AlV3 in No. 223 by GAM (remark: without LO-TO splitting) -> highest phonon wavenumber at q = 0 (without LO–TO splitting) 362 cm^-1
AlNbZrC in No. 187 by DFT-r2SCAN -> density of states within about 0.2 eV of the Fermi energy 0.371 states/eV per atom
Sn2In4TeS in No. 82 by PET-MAD-S 1.6 (machine-learned potential) -> stiffness matrix element C44 24.56 GPa, polycrystalline Poisson's ratio ν (Hill average) 0.305, longitudinal sound velocity v_l (polycrystalline) 3.464 km s⁻¹, isotropic aggregate V_S 1.834 km s⁻¹, Θ_D (elastic) 189.2 K
Hg2MgTe3 in No. 156 by DFT-r2SCAN -> density ρ 6.408 g cm⁻³, ⟨d_NN⟩ 2.823 Å, unit-cell parameter a 4.632 Å, c-axis lattice parameter 11.27 Å, average nearest-neighbor distance at the 4-coordinate Hg site 2.843 Å